Computed values

With r2SCAN, we obtain for Cu2O3Sn (C2/m) an average volume per atom of 12.9 Å^3/atom.

With HSE06 trap levels in a multiphonon trap-assisted tunnelling and Tsu-Esaki device model, we obtain for F (CN = 3) next to 2 Sc atoms in HfO2 (t = 2.3 nm) on a SiO2 IL (tIL = 1 nm, dipole = +0.2 V) a log₁₀ of the gate current density Jg in A/cm² of -2.58.

With VASP (PBEsol with hybrid band edges), we obtain for the 4H polytype of SiC containing 10^17.8 Al dopant atoms/cm³ after growth at 1400 °C with anion share 1 a log₁₀(p/cm⁻³) of 15.75, a log10 of the compensating charge density in cm⁻³ of 12.64, a log₁₀ solid solubility (cm⁻³) of 19.02 and a supersaturation of the dopant of -0.758 eV.

With VASP (PBE), we obtain for CoSi2/Si (type A, 1/3 P in plane 1, doping 2.5 × 10²⁰ cm⁻³) an energy barrier for electrons of 0.0990 eV, a depth of EF in the slab's own bands of 0.00 eV and a log₁₀(p-type contact resistivity ρc) of -8.43 Ω cm².

Calculations on AsCa2CuF2 (P6_3/mmc) with r2SCAN yield a heat of formation of -2.50 eV per atom.

With r2SCAN, we obtain for CaNd8S9F8 (Amm2) (remark: 4f moments left out) a total magnetic moment per atom of 0.00 μB/atom.

With PBE, we obtain for CuHg3Te4 (I-42m) a total magnetic moment per atom of 0.00 μB/atom.

With r2SCAN+rVV10, we obtain for TlSi3As3 (Pbam) a theoretical density of 4.97 g/cm3, a decomposition energy (negative if stable) of -3 meV atom⁻¹ and a cohesive energy (E_coh) of 3.81 eV per atom.

Calculations on a (101) slab of ErRuSi (Pnma) with RPBE yield a N adsorption energy (RPBE) of -0.74 eV.

Calculations on C2O5Tl2 (C2/c) with r2SCAN+rVV10 yield a heat of formation of -1.26 eV per atom.

Calculations on BiLaPd (P6_3/mmc) with r2SCAN+rVV10 yield a heat of formation of -1.03 eV per atom.

With VASP (PBEsol with hybrid band edges), we obtain for CuInSe2, doped with 10^20.7 cm⁻³ Zn, grown at 650 °C with anion share 1 and copper share 0.75 (remark: a lower limit) a log₁₀ solid solubility (cm⁻³) of 21.50.

With r2SCAN, we obtain for the (0001) surface of CaTh2Cu3Si3 (P-6m2) an E_surf of 1.15 J m-2.

With r2SCAN, we obtain for the (001) surface of BaIr2B2H (I4mm) (another cut) an E_surf of 0.91 J m-2.

With HSE06, we obtain for PbFCl-type barium hydride bromide a calculated electronic band gap of 4.10 eV.

Calculations on ZnTe containing 10^17.4 As atoms/cm³, grown at 920 °C and anion richness 0.38 (0 = anion-poor, 1 = anion-rich) with VASP (PBEsol with hybrid band edges) yield a log₁₀(p/cm⁻³) of 17.37, a log10 of the compensating charge density in cm⁻³ of 14.27 and a supersaturation of the dopant of -0.868 eV.

Calculations on monazite-(Nd) (neodymium phosphate) with r2SCAN, with faces that a learned potential relaxed and DFT didn't yield a formation energy of a 5 nm nanoparticle from MLIP-relaxed slabs (no DFT relaxation) of -3.158 eV per atom.

Calculations on CaSeO4·2H2O (C2/c) with r2SCAN+rVV10 yield an average volume per atom of 10.7 Å^3/atom.

Calculations on a (001) slab of NiSiSr (Pnma) (spin polarization neglected) with r2SCAN yield a work function of 2.52 eV.

Calculations on a (001) slab of CsGaPt (P4/nmm) with PBE yield a work function of 1.65 eV.

Calculations on Si: the Si(001) surface with 1 N, 2 O and 2 H added, structure 3f0506 with our DFT code (PBEsol) yield an energy change from the start of -2.61 eV.

With a learned potential, on slabs that it relaxed and DFT didn't, we obtain for NdAlTeO6 (P312) an area-weighted surface energy of the Wulff shape (MLIP-relaxed slabs, no DFT relaxation) of 1.52 J m-2, a surface area share of the dominant form in the equilibrium morphology (slabs relaxed by ML potential, not DFT) of 37 %, a flatness of the Wulff polyhedron based on surface slabs relaxed only with a machine-learned force field of 1.01, an equilibrium morphology elongation (slabs optimised with an ML potential, not with DFT) of 1 and a sphericity of the equilibrium crystal shape from slabs relaxed with a machine-learning potential rather than DFT of 0.94.

With r2SCAN, we obtain for Bi2NiSm (P4/nmm) a theoretical density of 8.60 g/cm3, a decomposition energy (negative if stable) of 278 meV atom⁻¹ and a DOS at EF of 0.39 per eV per atom.

With r2SCAN, we obtain for AcO4RbTi (P2_12_12_1) a heat of formation of -3.23 eV per atom.

With VASP (PBEsol), we obtain for CuGaS2 doped to 10^18 cm⁻³ with zinc and prepared at a growth temperature of 900 °C, a copper share of 1 and an anion share of 1 (remark: in holes, at the solubility limit) a base-10 logarithm of the doping limit per cm³ of 20.97.

Calculations on lithium hydroxide (LiOH) (P2_13) with r2SCAN yield a total magnetic moment per atom of 0.00 μB/atom.

Calculations on Pt5Si2 (I4/mcm) (compare: mixture) with PBEsol against the same mixture yield an energy above the competing phase assemblage at the GGA-PBEsol level of 29 meV atom⁻¹.

With VASP (PBE+U), we obtain for the MnO/MgO/W(100) heterostructure (ε = −2%) a WF of 2.44 eV, an E_ord of 5.65 meV, a film force per width F/w of 0.507 N/m and a work of separation per unit area of 2.26 J m-2.

With r2SCAN+rVV10, we obtain for Ca2ClP (C2/c) a theoretical density of 2.46 g/cm3, a decomposition energy (negative if stable) of -29 meV atom⁻¹ and a cohesive energy (E_coh) of 4.30 eV per atom.

With r2SCAN, we obtain for BaCu2 (P6/mmm) an average volume per atom of 24.5 Å^3/atom.

With r2SCAN+rVV10, we obtain for a (101) slab of aragonite-type lanthanum borate a valence band maximum below the vacuum level of 5.73 eV.

With r2SCAN+rVV10, we obtain for a (103) slab of BaBe2N2 (I4/mcm) an E_surf of 1.13 J m-2.